With HSE06 hybrid DFT, we obtain for the (11-20) surface of In2Al2NP3 in P3m1 (7.7 Å film) an E$_{vac}$ − E$_{CBM}$ of 3.92 eV.
With r2SCAN meta-GGA, we obtain for neutral Sb$_{Hf}$ in Ca$_{2}$HfZrSb$_{4}$ in P2/m, #10 (32-atom cell) a mean outward relaxation of the nearest neighbours around the defect of 0.080 angstrom and a largest displacement magnitude among host-lattice atoms of 0.096 angstrom.
With DFT (PBEsol), we obtain for As$_{Te}$ in stannite-type Cu$_{2}$ZnSiTe$_{4}$ (1 in 16) (remark: doubtful) a substitutional energy of 0.42 eV.
With HSE06 hybrid DFT, we obtain for MgZn$_{5}$Ge$_{3}$O$_{12}$ in P1, #1 a calculated bandgap of 4.25 eV.
With HSE06 hybrid DFT, we obtain for Ni$_{Ga}$ in Mo$_{2}$Ga$_{2}$C in P6$_{3}$/mmc, #194 (1 in 16) a DOS within ~0.4 eV of E$_{F}$ of 0.368 states/eV per atom.
Calculations on Pt4NiAlCo4 in Cmmm with PBEsol+DMFT yield a calculated bandgap of 0.00 eV.
Calculations on MnRuIn2Sn2 in P4212 with r2SCAN meta-GGA (remark: doubtful: it includes the strain energy of another functional's geometry) yield an alloy formation enthalpy from the P4/mbm parent compounds RuInSn and MnInSn of -44.77 meV per atom.
With HSE06+D3(BJ), we obtain for a neutral H interstitial in Li2PdBr6 in P-31m (27-atom cell, from the pure elements) (remark: doubtful: it includes the strain energy of another functional's geometry) an E$_{form}$ of 0.36 eV.
With HSE06 hybrid DFT, we obtain for the (001) surface of Ba$_{5}$Sb$_{4}$ in Cmce, #64 (9.0 Å film) a mean nearest-neighbour (NN) spacing of 3.294 angstrom, a height difference between the highest and lowest nuclei in the film of 7.099 angstrom and a shortest interatomic contact of 2.865 angstrom.
Calculations on Bi$_{S}$ (site 2 of 2) in ordered CdS$_{0.5}$Se$_{0.5}$ in Pmm2, #25 (1 in 6) with DFT (PBEsol) (remark: doubtful: the moment doesn't fit the electron count, so bands are partly filled on this k-mesh) yield a M$_{tot}$ per cell of 0.670 μ_B and a max. atomic spin moment m$_{s}$ of 0.183 μ_B.
Calculations on the (110) surface of MgNbRuAl in F$\bar{4}$3m, #216 (17.7 Å film) with r2SCAN+rVV10 (remark: doubtful: it includes the strain energy of another functional's geometry) yield a specific surface energy of 2.26 J m-2.
Calculations on MnSn$_{4}$Te$_{5}$ in I4, #79 with DFT (PBEsol) (remark: not the ground state) yield a lowest Γ-point phonon frequency excluding acoustic modes (imaginary reported as negative) of 41.30 cm⁻¹.
With r2SCAN meta-GGA, we obtain for neutral V$_{Co}$ (6-fold site) in NbCo$_{5}$ in F$\bar{4}$3m, #216 (24-atom cell, Nb-rich) (remark: doubtful: it includes the strain energy of another functional's geometry) an E$_{form}$ of 0.78 eV.
Calculations on the (10$\bar{1}$0) surface of Ti$_{3}$Pd$_{4}$In$_{2}$ in P$\bar{3}$m1, #164 (7.7 Å film) with r2SCAN meta-GGA yield a DOS within ~0.2 eV of E$_{F}$ of 0.782 states/eV per atom, a spin polarisation in the vicinity of the Fermi level of 2.08 % and a max. atomic spin moment m$_{s}$ of 0.909 μ_B.
Calculations on the (110) surface of Ca$_{2}$YZn$_{3}$ in P4/mmm, #123 (10.1 Å film) with DFT (PBEsol) yield a specific surface energy of 0.88 J m-2.
Calculations on neutral La$_{i}$ in La$_{2}$RhBi$_{4}$ in P$\bar{4}$m2, #115 (28-atom cell, from the pure elements) with DFT (PBEsol) yield an E$_{form}$ of -0.73 eV.